PET-OMAD-S (machine-learned potential) gives Ta3Nb3Pt2 (space group R32) (remark: without LO-TO splitting) a highest-frequency Γ mode without LO–TO splitting of 273 cm^-1. PET-OMAD-S (machine-learned potential) predicts that HfTiBi (space group Pnma) (remark: without LO-TO splitting) has a highest-frequency Γ mode without LO–TO splitting of 293 cm^-1. MACE-MPA-0 (machine-learned potential) predicts that IrCuZnGa (space group I-4m2) (remark: without LO-TO splitting) has a highest-frequency Γ mode without LO–TO splitting of 174 cm^-1. PET-OMat-S (machine-learned potential) gives Sc<sub>2</sub>NiIn<sub>2</sub>Sn<sub>4</sub> (space group Cmmm) (remark: without LO-TO splitting) a highest-frequency Γ mode without LO–TO splitting of 205 cm^-1. MACE-MPA-0 (machine-learned potential) predicts that NaYSSe (space group R3m) (remark: without LO-TO splitting) has a highest-frequency Γ mode without LO–TO splitting of 246 cm^-1. DFT (PBEsol) predicts that Zr4CN3 (space group P-3m1) (remark: without LO-TO splitting) has a highest-frequency Γ mode without LO–TO splitting of 676 cm^-1. DFT (PBEsol) predicts that In<sub>3</sub>GaAlSb<sub>5</sub> (space group Imm2) (remark: without LO-TO splitting) has a highest-frequency Γ mode without LO–TO splitting of 307 cm^-1. DFT (PBEsol) predicts that Ga2AlN2As (space group Imm2) (remark: without LO-TO splitting) has a highest-frequency Γ mode without LO–TO splitting of 590 cm^-1.